Computed values

r2SCAN-L gives orthorhombic PtNb₂Zr (space group Ama2) an energy of formation of -0.45 eV per atom.
HSE06 gives Mo2AlC (space group R3m) (remark: doubtful: it includes the strain energy of another functional's geometry) an energy of formation of -0.18 eV per atom.
r²SCAN predicts that CuAl2Ru2 (space group P4/m) has an energy of formation of -0.47 eV per atom.
r2SCAN+rVV10 gives orthorhombic Hf₄Mg₄SbAs₃ (space group Amm2) (remark: doubtful: it includes the strain energy of another functional's geometry) an energy of formation of -0.58 eV per atom.
MACE-MPA-0 (machine-learned potential) gives orthorhombic Co₂NiSi₂ (space group Pmma) an energy of formation of -0.45 eV per atom.
PET-MAD-S 1.6 (machine-learned potential) predicts that Nb2Mo3S7Se3 (space group Cm) (remark: doubtful: it includes the strain energy of another functional's geometry) has an energy of formation of -1.02 eV per atom.
SevenNet-l3i5 (machine-learned potential) predicts that monoclinic Bi₂RuNaO₆ (space group P2₁/c) (remark: not the ground state) has an energy of formation of -1.22 eV per atom.
PET-OMAD-S (machine-learned potential) gives triclinic OsW₂Te₄ (space group P1̄) an energy of formation of -0.02 eV per atom.
optPBE-vdW predicts that LuAu3 (space group Pmmn) has an energy of formation of -0.72 eV per atom.
r²SCAN predicts that Ca2NiCu (space group R3m) has an energy of formation of -0.09 eV per atom.
TM gives tetragonal AlCu₂LaMg (space group I4̄m2) (remark: doubtful: it includes the strain energy of another functional's geometry) an energy of formation of -0.17 eV per atom.
SG4 gives monoclinic Pt₄Y₅ (space group C2/m) (remark: doubtful: it includes the strain energy of another functional's geometry) an energy of formation of -1.02 eV per atom.